C2H7N3S2 (P-1); r2SCAN+D3(BJ); longest center-to-vertex distance in the N coordination polyhedron: 1.446 Å
TlH2N (P21/m), +0.5% biaxial strain in the (001) plane; r2SCAN+rVV10; longest center-to-vertex distance in the N coordination polyhedron: 1.025 Å; out-of-plane strain ε⊥ for the (001) orientation: -0.172 %
orthorhombic oxalonitrile (C2N2) (Pbca), +2% biaxial strain parallel to (001); HSE06+D3; longest center-to-vertex distance in the N coordination polyhedron: 1.153 Å
monoclinic C14H14Cl2N2O4Pt (C2/c), at p = 3 GPa; HSE06+D3; longest center-to-vertex distance in the N coordination polyhedron: 1.339 Å; volume strain εV: -13.63 %
HfMoWN3 (Imm2), at 2.5 GPa; r²SCAN; longest center-to-vertex distance in the N coordination polyhedron: 2.126 Å; volume strain εV: -0.894 %
triclinic C14H14N4O4 (P-1); r2SCAN+D3(BJ); longest center-to-vertex distance in the N coordination polyhedron: 1.415 Å
monoclinic C10H16N4O4 (P21/c), at p = 3 GPa; r2SCAN+D3(BJ); longest center-to-vertex distance in the N coordination polyhedron: 1.154 Å; volume strain εV: -11.06 %
orthorhombic Hf4 N1 (Cmce), at p = 5 GPa; r²SCAN; longest center-to-vertex distance in the N coordination polyhedron: 2.212 Å; volume strain εV: -3.234 %
monoclinic Al6 As6 Ga1 N1 (Cm), uniaxially strained by -1.2% along [100]; r²SCAN; longest center-to-vertex distance in the N coordination polyhedron: 2.169 Å; mean transverse normal strain: 0.379 %
SiGe3N4O2 (P1); HSE; longest center-to-vertex distance in the N coordination polyhedron: 1.833 Å
CH3SiNO (Pnma), at 2 GPa; r2SCAN+D3(BJ); longest center-to-vertex distance in the N coordination polyhedron: 1.191 Å; volume strain εV: -12.41 %
orthorhombic C1 N4 Si2 (Aea2), uniaxially strained by +1% along [010]; HSE; longest center-to-vertex distance in the N coordination polyhedron: 1.731 Å; mean transverse normal strain: -0.430 %
monoclinic C28H16N2 (C2/c), at p = 4.5 GPa; rVV10; longest center-to-vertex distance in the N coordination polyhedron: 1.347 Å; volume strain εV: -15.92 %
monoclinic C7H6N2 (P21), at p = 1.5 GPa; HSE06+D3; longest center-to-vertex distance in the N coordination polyhedron: 1.343 Å; volume strain εV: -8.948 %
orthorhombic N3 Nb2 Ta1 (Immm), at p = 6 GPa; r²SCAN; longest center-to-vertex distance in the N coordination polyhedron: 2.261 Å; volume strain εV: -1.819 %
C38H40Cl6N6O2S2 (P-1), at 2 GPa; rVV10; longest center-to-vertex distance in the N coordination polyhedron: 1.465 Å; volume strain εV: -10.05 %
tetragonal Hg3 N4 W1 (I-42m), uniaxially strained by +2% along [001]; r²SCAN (remark: doubtful: a label or description may not fit the structure that was computed); longest center-to-vertex distance in the N coordination polyhedron: 1.882 Å
triclinic C16H8N2 (P-1), at p = 1 GPa; HSE06+D3; longest center-to-vertex distance in the N coordination polyhedron: 1.156 Å; volume strain εV: -7.322 %
orthorhombic C1 N2 Nb3 (Immm); r²SCAN; longest center-to-vertex distance in the N coordination polyhedron: 2.286 Å
triclinic C2H7N3O2 (P-1), at p = 4 GPa; HSE06+D3; longest center-to-vertex distance in the N coordination polyhedron: 1.440 Å; volume strain εV: -11.38 %
C6H11NO5 (P1), +0.5% uniaxial strain along [010]; r2SCAN+D3(BJ); longest center-to-vertex distance in the N coordination polyhedron: 1.052 Å; mean transverse normal strain: -0.148 %
monoclinic C13H11Br2N2Sb (Cm), +2% biaxial strain parallel to (001); r²SCAN; longest center-to-vertex distance in the N coordination polyhedron: 1.354 Å; out-of-plane strain ε⊥ for the (001) orientation: -2.132 %
triclinic C14H22Cl2Cu2N4O2 (P-1), at p = 6 GPa; r2SCAN+D3(BJ); longest center-to-vertex distance in the N coordination polyhedron: 1.438 Å; volume strain εV: -19.06 %
C28H14Cl2N4 (P-1), +2.25% biaxial strain in the (001) plane; r2SCAN+D3(BJ); longest center-to-vertex distance in the N coordination polyhedron: 1.322 Å; out-of-plane strain ε⊥ for the (001) orientation: -1.943 %
N (C2221), at 1.5 GPa; HSE06+D3; longest center-to-vertex distance in the N coordination polyhedron: 1.101 Å; volume strain εV: -17.96 %
triclinic C7H9NO2Se (P1); HSE06+D3; longest center-to-vertex distance in the N coordination polyhedron: 1.026 Å
monoclinic N6 Sc1 Ti5 (C2/m), at p = 2 GPa; r²SCAN; longest center-to-vertex distance in the N coordination polyhedron: 2.173 Å; volume strain εV: -0.708 %
monoclinic Hf3 N4 Zr2 (C2/m), +1.2% biaxial strain parallel to (001); r²SCAN; longest center-to-vertex distance in the N coordination polyhedron: 2.364 Å; out-of-plane strain ε⊥ for the (001) orientation: -0.909 %
triclinic C4H5N3O5 (P-1), -1.2% biaxial strain parallel to (001); r2SCAN+D3(BJ); longest center-to-vertex distance in the N coordination polyhedron: 1.353 Å
triclinic C7H7NO3S (P-1), at p = 4 GPa; r2SCAN+D3(BJ); longest center-to-vertex distance in the N coordination polyhedron: 1.231 Å; volume strain εV: -15.01 %
orthorhombic tritantalum pentanitride (Ta3N5) (Cmcm), -0.5% biaxial strain parallel to (100); r²SCAN; longest center-to-vertex distance in the N coordination polyhedron: 2.259 Å; out-of-plane strain ε⊥ for the (100) orientation: 0.466 %
triclinic C12H12N2Te2 (P-1), at p = 6 GPa; r2SCAN+D3(BJ); longest center-to-vertex distance in the N coordination polyhedron: 1.333 Å; volume strain εV: -20.92 %